Computed values

bare m-HfO2(001) surface, F atom (bonded to 2 Hf of the surface; F-surface Hf 2.11 to 2.12 Å) of reacted hexafluorobutadiene (split into C4F4 (on Hf and O) and 2 × F (on Hf)), coverage 0.95 per nm² | PBEsol ΔSCF on r2SCAN+rVV10 geometries (remark: its lab check passed, but had no case like this; the surface is metastable, as it has a lower form; other products may be lower) | F 1s core-level binding energy (CLBE, from the surface's pre-adsorption vacuum level, aligned to one measured peak) 690.72 eV